Calculated properties

TiCo3Al2 (P4/mmm) / r2SCAN (remark: doubtful) / bulk modulus K 179 GPa
SrPdS (I41md) / PET-OMat-S (machine-learned potential) / bulk modulus K 69 GPa
Co8Ag (I4/mmm) / EAM (force field) / bulk modulus K 162 GPa
ordered Si0.5Sn0.5 (P3m1) / r2SCAN / bulk modulus K 63 GPa
Zr2V4TaMoGe4 (I4mm), cell parameters taken from Zr2Ti4TaMoGe4 / PBEsol / bulk modulus K 138 GPa
Ag2HfS2Se (C2/m) / PET-OMAD-S (machine-learned potential) / bulk modulus K 35 GPa
C4H4Cl2HgN2 (C2/c) / rVV10 / bulk modulus K 18 GPa
Ag2Cu3 (I4/mmm) / PET-MAD-S 1.6 (machine-learned potential) / bulk modulus K 115 GPa
ordered CdS0.25Se0.25Te0.5 (Cmmm) / PET-OMAD-S (machine-learned potential) / bulk modulus K 63 GPa
KCd2Hg2Sb3 (R-3m) / PET-MAD-S 1.6 (machine-learned potential) / bulk modulus K 26 GPa
PdCu4 (Immm) / r2SCAN / bulk modulus K 167 GPa
MgZrPdAg (F-43m) / PBEsol / bulk modulus K 119 GPa
ordered Rb2MgSn0.5Si0.5 (Amm2), cell parameters taken from Cs4Mg2SnSi / PBEsol / bulk modulus K 9 GPa
Sr4SO3 (P-43m) / MACE-MPA-0 (machine-learned potential) / bulk modulus K 46 GPa
CdIrF6 (R-3) / PBEsol / bulk modulus K 24 GPa
rock-salt niobium monocarbide (Fm-3m) / HISS / bulk modulus K 349 GPa [observed: bulk modulus = 307 GPa (initial value from lattice parameter compression, shock-based marker pressure scale, high-pressure X-ray diffraction)]
Kr (krypton) (P63/mmc) / PBEsol+D3(BJ) / bulk modulus K 2 GPa [observed: Kr (solid, Fm-3m): bulk modulus = 3.45 GPa (0 K, zero-temperature value)]
S (sulphur) (C2221) / rev-vdW-DF2 / bulk modulus K 13 GPa [observed: S (orthorhombic, Fddd): bulk modulus = 7.7 GPa]
Ba2Ga3Al4Ge (P-4m2) / PET-MAD-S 1.6 (machine-learned potential) / bulk modulus K 52 GPa
LiNbRuSi (F-43m) / r2SCAN / bulk modulus K 190 GPa
TiWO5 (Cm) / PET-OMat-S (machine-learned potential) / bulk modulus K 157 GPa
Nb2WReTe8 (Pmm2) / rVV10 / bulk modulus K 39 GPa
K2PdF3Cl (Amm2) / PBEsol / bulk modulus K 21 GPa
RbKCdTe (F-43m) / HSE06 / bulk modulus K 14 GPa
V2Al (I4/mcm) / PBEsol / bulk modulus K 153 GPa
CsLaCdSe3 (Cmcm) / PET-MAD-S 1.6+D3(BJ) (machine-learned potential) / bulk modulus K 23 GPa
ScSb2O4Cl (P4/mmm), on the lattice of LuSb2O4Cl / PBEsol / bulk modulus K 74 GPa
V3NbFe2 (P4/mmm) / PBEsol / bulk modulus K 209 GPa
SiP2 (Pa-3), on the lattice of GeP2 / PBEsol / bulk modulus K 63 GPa [observed: unstrained SiP2 (phase not stated): bulk modulus = 128.4 GPa (298 K)]
Ag4Sn (R-3m) / MACE-MPA-0 (machine-learned potential) / bulk modulus K 62 GPa
NaNi2In2 (C2/m) / HSE06 / bulk modulus K 56 GPa
PtBi (platinum monobismuthide) (P63/mmc), cell parameters taken from PtSb / PBEsol / bulk modulus K 191 GPa